Simulation summary

1. LuRuO4 in Pca2_1: a test of r2SCAN's magnetic order (no splitting calculated) mean altermagnetic splitting in HSE06 0.000 eV
2. HfSeS in R-3m: r²SCAN formation energy -1.7 eV/atom